Simulation summary

- TiWC₂ [R-3m, No. 166]: r2SCAN density 10.42 g/cm3, ΔE vs. competing phases 110 meV/atom, cohesive energy (E_coh) 7.47 eV/atom, DOS at the Fermi level 0.29 per eV per atom
- Rb₂Ta₃Br₉ [C2/m, No. 12]: r2SCAN calculated electronic band gap 1.44 eV
- La₂InTe [Cmcm, No. 63], temperature: 300: Boltzmann equation in PET-MAD, on a structure that the potential relaxed and DFT didn't average phonon linewidth as a percentage of frequency at 300 K from a BTE calculation with a machine learning potential (MLP) 0.85 %, relative coherence contribution to the lattice thermal conductivity at 300 K (BTE, machine-learned potential) 2.21 %, relative weight of the four-phonon channel in the scattering of phonons that carry heat, from MLIP-based Boltzmann transport at 300 K 11.4 %, cutoff MFP giving half of the total lattice thermal conductivity at 300 K by the BTE with a machine-learned force field 25.2 nm
- Sc₃Se₄(010) slab [Cmmm, No. 65]: r2SCAN work function 4.19 eV
- CaHo₂ZrN₄ [I4/mmm, No. 139]: r2SCAN (remark: 4f moments left out) magnetic moment 0.00 μ_B/atom
- Ta₄N₅ [I4/m, No. 87]: phonons alone in PBEsol, at 300 K electron mean free path at 300 K 4.7 nm
- Tl2Cu2SnTe4 [Fmm2]: AMSET without the carriers' screening of phonons (r2SCAN's bands fitted to HSE06's, with spin-orbit coupling) POP share of the total electron scattering rate at 900 K (pure crystal) 96 %, AMSET peak σS² along the most favourable axis divided by σS² along the least favourable axis at equal n-type doping and 900 K 1.7, AMSET power factor at 900 K and optimal electron doping along the most favourable axis 21.2 μW/(cm K²), n-type electrical conductivity from AMSET at a carrier density of 10¹⁹ cm⁻³ and T = 900 K 34 S/cm, electron mobility at n = 10¹⁹ cm⁻³ and 900 K (AMSET) 20 cm²/(V s)
- AgMg₂GaSe₄ [I-42m, No. 121]: Boltzmann equation in r2SCAN+rVV10 relative coherence contribution to the lattice thermal conductivity at 300 K (BTE, r2SCAN) 4.04 %, κL anisotropy (max/min) at 300 K from the r²SCAN phonon BTE 1.07, vdW-corrected r2SCAN phonon thermal conductivity κph in the direction of poorest heat conduction at 300 K 2.27 W m-1 K-1, average phonon linewidth-to-frequency ratio at 300 K from the Boltzmann transport equation with r2SCAN 1.98 %, average lattice thermal conductivity at 300 K from the Boltzmann transport equation with r2SCAN 2.38 W m-1 K-1